We ran DD-RSH-CAM on a gold interstitial in ferroelectric LiTaO3 (remark: a further charge may be stable; a lower state may be missing; the guest may have taken a host atom's site; this method missed its lab check) and found that its maximum stable charge state is 5 e and its minimum stable charge state is 0.00 e.
We ran r2SCAN meta-GGA on a free-standing 0.92 nm diameter [110] nanowire of Pt2Si (I4/mmm) (24 atoms per repeat, as Pt16Si8) and found that its broken-bond fraction of the ideal bulk-truncated structure (bulk bonds ≤ 2.97 Å) is 23 % and its fraction of atoms with CN < CN_bulk in the ideal bulk-truncated structure is 75 %.